Computed values

Within HSE06 hybrid DFT, a stack of SiO2 on the polar faces of 4H-SiC (interface 1, the Si face, (0001), of 4H-SiC against SiO2) (remark: one small model of the interface; this method missed its lab check) is found to have a valence band offset (VBM of 4H-SiC less that of amorphous SiO2) of 2.19 eV and a conduction band offset (CBM of amorphous SiO2 less that of 4H-SiC) of 2.15 eV.
a stack of SiO2 on GaN(1-100) (interface (2)) was studied in r2SCAN meta-GGA (remark: one small model of the interface; the same calculation in HSE06 missed its lab check), where its valence band offset, E_VBM(GaN) − E_VBM(a-SiO2) equals 0.99 eV and its height of the amorphous SiO2 conduction band edge above that of GaN equals 3.01 eV.
a stack of monoclinic HfO2(001) on amorphous SiO2 (interface (1)) was studied in TASK (remark: one small model of the interface; the same calculation in HSE06 missed its lab check), where its valence band offset (VBM of monoclinic HfO2 less that of amorphous SiO2) equals 0.47 eV and its conduction band offset (CBM of amorphous SiO2 less that of monoclinic HfO2) equals 2.52 eV.
a stack of nitrided GeO2 on Ge(001) (interface 2) was studied in HSE06 hybrid DFT (remark: one small model of the interface; this method missed its lab check), where its valence band offset, E_VBM(Ge) − E_VBM(a-GeO2) equals 3.35 eV and its E_CBM(a-GeO2) − E_CBM(Ge) equals 1.17 eV.
Within TASK, a stack of SiO2 on Si(001) (model 4) (interface (1)) (remark: one small model of the interface; the same calculation in HSE06 missed its lab check) is found to have a valence band offset, E_VBM(Si) − E_VBM(a-SiO2) of 3.24 eV and an E_CBM(a-SiO2) − E_CBM(Si) of 4.25 eV.
a stack of pseudomorphic AlAs on GaAs(001) (interface 2) was studied in r2SCAN meta-GGA (remark: the same calculation in HSE06 missed its lab check), where its valence band offset (VBM of GaAs less that of AlAs) equals 0.52 eV.
Within HISS, a stack of HfO2/nitrided SiO2 on Si(001) (interface 4, the lower (001) face of Si against SiO2) (remark: one small model of the interface; the same calculation in HSE06 missed its lab check) is found to have a valence band offset, E_VBM(Si) − E_VBM(a-SiO2) of 4.46 eV and an E_CBM(a-SiO2) − E_CBM(Si) of 2.67 eV.
a stack of SiO2 on Si3N4 (interface (2)) was studied in HSE06 hybrid DFT (remark: one small model of the interface; this method missed its lab check), where its valence band maximum of amorphous Si3N4 relative to that of amorphous SiO2 equals 2.33 eV and its conduction band edge offset between amorphous Si3N4 and amorphous SiO2 (positive when the Si3N4 edge is lower) equals 0.70 eV.